Computed values

Task: estimate the r2SCAN result for Ca3In5Pt [P-62m].
Answer: DOS at EF with SOC 0.36 per eV per atom

Q: What does r2SCAN+rVV10 give for BaMgSnS4 [Fdd2]?
A: The energy above the hull (EAH) is 15 meV/atom, the E_coh is 4.28 eV per atom, the mass density is 3.55 g/cc and the ΔEf with SOC is -1.450 eV per atom.

Task: estimate the r2SCAN result for Al7Cu16Er6 [Fm-3m].
Answer: real part of the dielectric constant at a wavelength of 633 nm -9.1 and imaginary permittivity ε″ at 633 nm 15

Q: What does r2SCAN give for Au2Li4MgSn [P-4m2]?
A: The DOS at EF with SOC is 0.28 per eV per atom.

Task: estimate the r2SCAN result for BRh3Zr [Pm-3m] (remark: metallic, and in good metals electrons carry most of the heat).
Answer: ratio of bulk to shear moduli (K/G) 2.24, longitudinal sound velocity 6.19 km/s, shear wave velocity 3.28 km/s, Debye sound velocity vD 3.66 km/s, characteristic Debye temperature Θ 454 K and minimum phonon thermal conductivity 1.2 W/m·K

Task: estimate the r2SCAN+U result for Cl6HgNpRb2 [R3].
Answer: average Bader charge of Rb 0.89 e, average Bader charge of Hg 0.02 e, average Bader charge of Np 2.36 e and average Bader charge of Cl -0.69 e

Task: estimate the r2SCAN+rVV10 result for BiS2Tl [R-3m].
Answer: elastic constant C11 88.7 GPa, elastic constant C12 26.9 GPa, elastic constant C13 35.7 GPa, elastic constant C33 67.3 GPa, elastic constant C44 31.0 GPa and elastic constant C14 16.1 GPa

Q: What does r2SCAN give for Na3Cr3SnS8 [R-3m]?
A: The average Bader charge of Na is 0.86 e, the average Bader charge of Cr is 1.44 e, the average Bader charge of Sn is 1.69 e and the average Bader charge of S is -1.07 e.